Calculated properties

compound & space group & system & functional & remark & result & measured \\
\hline
zinc blende gallium(III) arsenide & F-43m, No. 216 & lithium at the gallium position & r²SCAN with HSE06 band edges + a hydrogenic model with r²SCAN's band mass & spin-orbit coupling matters here, and is left out & transition level above valence band (0/-1) 0.03 eV; transition level below conduction band (0/-1) 1.33 eV; transition level above valence band (-1/-2) 0.12 eV; transition level below conduction band (-1/-2) 1.24 eV & GaAs (F-43m): defect level above the valence band 50 meV (for Li, acceptor, one of two levels), defect level above the valence band 0.023 eV (for Li, acceptor, first of two levels), defect level above the valence band 0.05 eV (for Li, acceptor, second of two levels) \\
θ-Al2O3 & C2/m & F on O's site, in its lowest form at each charge & DD-r²SCAN & not checked against measurements & transition level above valence band (+1/-1) 7.48 eV; pressure coefficient of the transition level's height above the valence band (+1/-1) 16 meV/GPa; pressure coefficient of the transition level's depth below the conduction band (+1/-1) 30 meV/GPa & - \\
Se monovacancy in 2% biaxially tensile-strained freestanding single-layer 2H-WSe2 & - & - & rev-vdW-DF2 & such values missed their lab check & transition level above valence band (0/-1) 1.46 eV; transition level below conduction band (0/-1) -0.09 eV; transition level relative to the vacuum level (0/-1) -3.95 eV & - \\
substitutional Ta on the Mo site with an adjacent H adatom in freestanding single-layer 2H-MoTe2 & - & - & r²SCAN+rVV10 & the same atoms are lower as another defect; such values missed their lab check & transition level above valence band (0/-1) 1.41 eV; transition level below conduction band (0/-1) -0.24 eV; transition level relative to the vacuum level (0/-1) -3.67 eV & - \\
4H-SiC & P63mc & interstitial Si, net spin 1 μB at charge +3 and 0 μB at charge +2 & DFT-r2SCAN & one charge is never the lowest (negative U); this method missed its lab check & transition level above valence band (+3/+2) 0.52 eV; transition level below conduction band (+3/+2) 2.09 eV & - \\
Bi on Ga's site in free-standing monolayer GaS & - & - & dielectric-dependent range-separated hybrid r²SCAN & such values missed their lab check & transition level above valence band (+2/+1) 0.68 eV; transition level below conduction band (+2/+1) 3.62 eV; transition level relative to the vacuum level (+2/+1) -6.66 eV; transition level above valence band (+1/0) 1.19 eV; transition level below conduction band (+1/0) 3.10 eV; transition level relative to the vacuum level (+1/0) -6.15 eV & - \\
AlSb & F-43m & interstitial O & DD-RSH-CAM & a lower state may be missing; spin-orbit coupling matters here, and is left out; may be too deep; a charge may not be stable; a less sure level; this method missed its lab check & transition level above valence band (0/-1) 0.64 eV; transition level below conduction band (0/-1) 1.15 eV; transition level above valence band (-1/-2) 0.65 eV; transition level below conduction band (-1/-2) 1.14 eV & - \\
monoclinic zirconium oxide & P21/c, No. 14 & carbon at the oxygen position, lowest-energy configuration for each charge state & DFT-r2SCAN & its two charges lie on unlike sites or axes; not checked against measurements & transition level above valence band (+3/-2) 2.21 eV; pressure coefficient of the transition level's height above the valence band (+3/-2) 17 meV/GPa; pressure coefficient of the transition level's depth below the conduction band (+3/-2) -16 meV/GPa & - \\